* C7H7CaNO6 in C2/c: r2SCAN+rVV10 specific heat capacity at constant volume cV (T = 298 K) 1.03 J/(g K)
* Au3RbSe2 in P-3m1: r2SCAN+rVV10 mean onsite force constant of the rubidium atoms 19 N/m, mean onsite force constant of the gold atoms 103 N/m, mean onsite force constant of the selenium atoms 139 N/m
* CdLi2S4Si in Pmn21, n-type conduction: r2SCAN with spin–orbit coupling (PF/τ)_max (300 K, abs(S) ≥ 100 μV/K) 2.5 ×10¹⁰ W/(m K² s), (PF/τ)_max (600 K, abs(S) ≥ 100 μV/K) 7.2 ×10¹⁰ W/(m K² s), (PF/τ)_max (900 K, abs(S) ≥ 100 μV/K) 34 ×10¹⁰ W/(m K² s)
* Ce3GeNaS7 in P63, 300 K: r2SCAN meta-GGA κL ∥ a (within one 100 nm grain) 1.1 W/(m·K), lattice contribution to the thermal conductivity along b within one grain of size 100 nm 1.1 W/(m·K), c-axis κph within one 100 nm crystallite 1.7 W/(m·K)
* GaO6Sr2Ta in C2/m, 600 K: r2SCAN meta-GGA wavenumber below which vibrational modes carry 50% of the heat current 142 1/cm, wavenumber below which vibrational modes carry 90% of the heat current 386 1/cm
* Rb3Sc3Te8Th in R-3m: r2SCAN+rVV10 vib. free energy (50 K) 18 meV/atom, vib. free energy (100 K) 11 meV/atom, vib. free energy (200 K) -18 meV/atom, vib. free energy (298 K) -59 meV/atom, vib. free energy (600 K) -230 meV/atom, vib. free energy (1000 K) -515 meV/atom
* Cu2Ga2SeTe3 in C2: r2SCAN and r2SCAN+rVV10 high-frequency relative permittivity 11.2, ε_ionic 1.98, optical refractive index 3.34, birefringence Δn 0.071, reflectance in the transparent region below the gap 0.291, electronic contribution to the polarizability 37.6 Å³ per formula unit
* CdSeTe4Zn4 in Imm2: r2SCAN+rVV10 and r2SCAN (remark: signs depend on the cell's orientation) piezo constant e15 0.00 C/m², piezo constant e24 0.01 C/m², piezo constant e31 0.00 C/m², piezo constant e32 0.00 C/m², piezo constant e33 0.01 C/m²
* O4PdZn2 in P4122: r2SCAN meta-GGA root-mean-square displacement of Zn along one axis at 298 K 0.077 Å, root-mean-square displacement of Pd along one axis at 298 K 0.054 Å, root-mean-square displacement of O along one axis at 298 K 0.073 Å
* CrFO3Se in P-1: r2SCAN+U mean onsite force constant of the chromium atoms 358 N/m, mean onsite force constant of the selenium atoms 530 N/m, mean onsite force constant of the oxygen atoms 249 N/m, mean onsite force constant of the fluorine atoms 130 N/m
* Na3Sr2TaO6 in C2/m, at 600 K: r2SCAN meta-GGA cubic anharmonic force as a percentage of the harmonic force at classical thermal displacements 26, 100 × τ_4ph⁻¹/τ_total⁻¹ for heat-carrying modes 17, percent of lattice heat conduction due to interband phonon tunneling 20
* F9Ga2In in P321: r2SCAN meta-GGA Kurtz–Perry effective second-harmonic generation coefficient dKP 0.12 pm/V, maximum SHG coefficient d for parallel pump and harmonic polarizations 0.17 pm/V, Miller's delta 0.064 pm/V